DFT results

crystal  space group  theory  remark  mean electron effective mass [electron masses]
orthorhombic In$_2$Al$_3$P$_4$As  Imm2, No. 44  MVS  doubtful  0.33
Ac4AsPH4Br2  C2/m  DFT-LDA  -  0.33
tetragonal Rb$_2$Na$_2$SeTe  P4mm, No. 99  DFT-LDA  -  0.21
cubic CsInH$_4$  F-43m, No. 216  HSE  -  0.68